compound & system & theory & remark & vacuum level at the polarization's positive face minus that at its negative face [eV] \\
\hline
free-standing (101) slab of polar orthorhombic (Pca21) ZrO2 with 8 cation layers & polar axis c, 1×2 cell, with 3 × (OH⁻ added on the positive face and H⁺ added on the negative face) per 74 Å² cell & LDA on r2SCAN+rVV10 geometries & not checked against measurements; sensitive to the arrangement of H & 0.83 \\
free-standing (011) slab of polar orthorhombic (Pca21) Hf0.5Zr0.5O2 with 8 cation layers & polar axis c, Hf and Zr in alternate planes, with 3 NH3 taken up on each face per 37 Å² cell & r2SCAN on r2SCAN+rVV10 geometries & not checked against measurements; some molecules are loosely bound and turn easily; sensitive to the arrangement of H & -0.92 \\
free-standing (001) slab of polar orthorhombic (Pca21) HfO2 with 6 cation layers & polar axis c, with 2 HCl taken up on each face per 26 Å² cell, faces named by its polarization as cut & LDA on r2SCAN+rVV10 geometries & not checked against measurements; the film left that phase as it relaxed, and what it became depends on the search; sensitive to the arrangement of H & -0.01 \\